| compound | case | theory | remark | nuclear quadrupole coupling constant CQ of ⁷³Ge [MHz] | integrated spin magnetization in the atom's Voronoi volume [electrons] |
|---|---|---|---|---|---|
| alpha-quartz germanium dioxide | O monovacancy paired with Y replacing Ge, charge 0, spin 1/2, about C1 symmetry, nucleus: Ge with 3 O at 1.77 to 1.82 Å, with the most spin | DD-PBE0 on HSE06 geometries | this charge is never the stable one | 27.7 | 0.541 |